| Compound | Space group | Theory | Result |
|---|---|---|---|
| AgZrO3 (silver zirconium oxide) | P-1 | DFT-r2SCAN | calculated density 5.84 g/cm3; E_compound − E_competing phases 163 meV/atom; atomisation energy per atom 5.55 eV atom⁻¹ |
| intermetallic Mg32InBi26 | P-31m | r2SCAN+rVV10 | calculated density 6.22 g/cm3; E_compound − E_competing phases 36 meV/atom; atomisation energy per atom 2.40 eV atom⁻¹; D(EF) 0.08 per eV per atom |
| BaTa2S4 (barium tantalum sulfide) | Pbcm | r2SCAN+rVV10 | calculated density 6.81 g/cm3; E_compound − E_competing phases -3 meV/atom; atomisation energy per atom 6.10 eV atom⁻¹ |
| RuZn2H6 (ruthenium zinc hydride) | Fm-3m | DFT-r2SCAN | calculated density 5.87 g/cm3; atomisation energy per atom 2.54 eV atom⁻¹ |